DFT results

## [Co(OH)(H2O)5]2+ (solvent: water), octahedral, singlet
B3LYP-D4/C-PCM with no outer waters results
Co–O(hydroxide) bond distance: 1.832 Å
shortest cobalt–water bond length: 1.922 Å
max. cobalt–water bond length r(Co–Ow): 1.983 Å